H-terminated Si(110) (apart from the reaction site), band of the scissor of SiH2 bonded to C and Si (one mode per cell) at the reacting site before the step SiH2CH3* → SiH* + CH4(g) (at two bonded surface atoms (Si-SiH2CH3 and Si-H)), lateral cell size 1.3 nm² | rev-vdW-DF2 (remark: not checked against measurements) | IR intensity per cell with the field normal to the surface 0.2 km/mol
α-cristobalite SiO2(101) with 4.9 single silanols per nm², band of the rock of CH2 bonded to C and Si (the lower in wavenumber of 2 such; one mode per cell) at the reacting site after the step O-H* + Si(nPr)(OMe)3 → O-Si(nPr)(OMe)2* + MeOH, 1.6 nm² cell | PBEsol (remark: not checked against measurements; the product may have lower forms) | IR intensity per cell with the field normal to the surface 0.5 km/mol